- β-TaNO [P2₁/c], +2% biaxial strain in the (001) plane: r²SCAN static dielectric constant ε_0 27.8
- trigonal TiW₂O₈ [P3̄m1]: r2SCAN+D3(BJ) electron band mass 0.89 mₑ
- trigonal MgZn₇S₆O₂ [P3m1]: r2SCAN+D4 hole effective mass m_h* harmonically averaged over directions 0.528 mₑ
- tetragonal BaMg₂Cu₂ [I4/mmm]: optB88-vdW E_form -0.12 eV atom⁻¹
- orthorhombic VAl [Cmmm]: r²SCAN a-axis length 3.566 Å, lattice constant b 3.898 Å, lattice constant c 4.036 Å, mass density 4.613 g/cm³, nearest-neighbor distance averaged over all atoms 2.642 Å
- VIr2Zn [P4/mmm], -2% biaxial strain in the (001) plane: r²SCAN strain perpendicular to the (001) plane 2.930 %
- monoclinic K₂Pb₂S₃ [C2/m]: LC-ωPBE frequency of the lowest Γ-point optical mode (negative values denote imaginary frequencies) -57.95 cm-1
- monoclinic K₃Co₂BiO₆ [C2/m]: HSE (remark: not the ground state) average distance d_avg from Co to the 6 nearest atoms 2.177 Å
- wurtzite CdTe [P63mc], +1.5% biaxial strain in the (11-20) plane, other dimensions held: r²SCAN strain energy per atom 3.749 meV/atom, direction-averaged in-plane stress σ_ip (positive for tension) 1.292 GPa
- rhombohedral W₃Mo [R3̄m]: HISS calculated band gap 0.00 eV
- trigonal AlSiP [P3m1], -1.5% biaxial strain in the (0001) plane: rSCAN calculated minimum direct energy gap 2.423 eV
- hexagonal WNbGe₂ [P6̄m2]: LDA cell volume per atom 15.8 Å3/atom